With r²SCAN, we obtain for TiDyO₃Cl (C2/m) a ⟨q_Bader⟩(Dy) of 2.20 e, a ⟨q_Bader⟩(Ti) of 2.34 e, a ⟨q_Bader⟩(O) of -1.26 e and a ⟨q_Bader⟩(Cl) of -0.77 e. Calculations on ordered Sc₇Hf₀.₅Zr₀.₅ (Amm2) with r²SCAN yield a ⟨q_Bader⟩(Hf) of -3.00 e and a ⟨q_Bader⟩(Zr) of -2.21 e.